Computed values

Na5MoO4N (Cmcm); DFT-r2SCAN; linear pressure coefficient of E_g 19.2 meV/GPa; computed V(dE_g/dV) -1.22 eV; computed dE_g^dir/d ln V -1.31 eV; bulk modulus −V(∂P/∂V) 63.8 GPa
Ba₂ScBi₂ (Ibam); r2SCAN+rVV10; total magnetic moment per atom 0.0 Bohr magnetons per atom
Y₅CuIn₄ (P4/mmm); DFT-r2SCAN; shear modulus G 30.9 GPa; E-modulus 79.9 GPa; transverse contraction ratio 0.29; ρ 6.34 g/cm3; bulk modulus −V(∂P/∂V) 64.4 GPa; Ranganathan–Ostoja-Starzewski anisotropy index 1.4
IrBiP (P2₁/c); DFT-r2SCAN; elastic stiffness constant C11 248 GPa; elastic stiffness constant C12 80.6 GPa; elastic stiffness constant C13 77.6 GPa; elastic stiffness constant C22 315 GPa; elastic stiffness constant C23 73.0 GPa; elastic stiffness constant C33 267 GPa
ZrTi₂Ga₂ (P4/mbm); DFT-r2SCAN; ρλ along the worst axis 37.2 ×10⁻¹⁶ Ω m²
ZrTi₅Zn₆ (Immm); DFT-r2SCAN; elastic stiffness constant C11 208 GPa; elastic stiffness constant C12 88.6 GPa; elastic stiffness constant C13 26.8 GPa; elastic stiffness constant C22 138 GPa; elastic stiffness constant C23 105 GPa; elastic stiffness constant C33 217 GPa
MoCrAl₂B₂ (Amm2); DFT-r2SCAN; mean atoms-in-molecules (AIM) basin volume for Mo 16.3 Å3; mean atoms-in-molecules (AIM) basin volume for Cr 11.8 Å3; mean atoms-in-molecules (AIM) basin volume for Al 9.5 Å3; mean atoms-in-molecules (AIM) basin volume for B 9.1 Å3
Eu₂TeI₂ (R3̄m); r2SCAN+rVV10; computed VBM–CBM gap 0.3 eV
NaIn₂AcBr₆ (R3); r2SCAN+rVV10; energy separation between the two highest valence bands 0.03 eV
VWO₄ (I4₁md); r2SCAN+U shifted to the HSE06 gap; computed absorption onset relative to the band gap 0.09 eV; direct absorption onset at α = 10 μm⁻¹ 1.48 eV; absorption coefficient at 589 nm from direct transitions 9.6 per μm; ideal PCE at 0.5 μm absorber thickness (direct transitions only) 27.4 %
SrAg₃Sb₂ (C2/m); r2SCAN+rVV10; minimum Ag–Sb interatomic distance 2.75 angstrom; minimum Sr–Sb interatomic distance 3.38 angstrom
ZrTi₂AuC (P4/mmm); DFT-r2SCAN; absorptive part of the interband relative permittivity at 3 eV 11; absorptive part of the interband relative permittivity at 5 eV 9.3